At the PBEsol+D3(BJ) level, Ga substituting for Al (site 3 of 4) in Cu3Al5 in Pmm2 (20% Ga) shows a density of states within about 0.4 eV of the Fermi level of 0.311 states/eV per atom.
At the r²SCAN+D3(BJ) level, the O_N defect (next to 4 Si) in rhombohedral GeSi5N8 in R-3m, No. 166 (on 1 of 16 sublattice sites) (remark: doubtful: it includes the strain energy of another functional's geometry) shows a substitution energy of 0.1 eV.
According to LAK, triclinic Te2Se in P1, No. 1 (remark: doubtful: it includes the strain energy of another functional's geometry) has an energy of mixing from Te and Se in the P3121 structure of 1.258 meV/atom.
According to PET-OMAD-S (machine-learned potential), monoclinic In5AlAs2Sb4 in Pm, No. 6 has a bulk modulus of 46 GPa.
At the DFT (PBE) level, the (100) surface of GaAl4P5 in Imm2 (5.8 Å film) shows a surface energy of 0.9 J/m².
At the BLYP+D3 level, 2H-SiC (11-20) in P6_3mc, No. 186 (H-capped slab of thickness 4.6 Å) (remark: doubtful: it includes the strain energy of another functional's geometry) shows a surface energy relative to the bulk and H2 molecules of -0.037 J/m².
According to DFT (PBE), tetragonal Ba2Pd4P2SbAs in I4mm, No. 107 has a computed band gap of 0.0 eV.
At the DFT (PBE) level, orthorhombic Sn3GeO8 in Cmmm, No. 65 shows a lattice constant a of 6.695 Å, a lattice constant b of 6.724 Å and a lattice constant c of 6.329 Å.